[r2SCAN] (111) cubic Al3 Ho1 surface (Pm-3m), terminated by Al3 Ho1 over Al3 Ho1: surface energy = 1.35 J/m2
[r2SCAN+rVV10] (100) tetragonal Ge1 La4 Se3 surface (I4/mmm), terminated by Ge1 La4 Se3 over Ge1 La4 Se3: surface energy = 0.76 J/m2